Within LDA, a sheet of SnMgO2 (-1% biaxial strain in its plane) (remark: doubtful: it relaxed to a cell whose proportions differ from the given one's by over 8%) is found to have an ionization energy of 5.2 eV.
Co₃NiRuSi₁₀ [Imm2, orthorhombic] ((001)-plane biaxial strain: +1%) was studied in SevenNet-l3i5 (machine-learned potential) (remark: doubtful: it relaxed to a cell whose proportions differ from the given one's by over 8%), where its strain energy Es equals 0.731 meV atom⁻¹ and its average in-plane normal stress (+ tensile, − compressive) equals 0.864 GPa.
Pb2HfNbO6 [P4/mmm] was studied in PBEsol, where its V/N equals 14 A^3/atom.
Within WC, MgSnN2 [P3m1] (-1% biaxial strain in the (0001) plane) is found to have a lowest optical phonon frequency at Γ (imaginary shown as negative) of 120.4 cm⁻¹.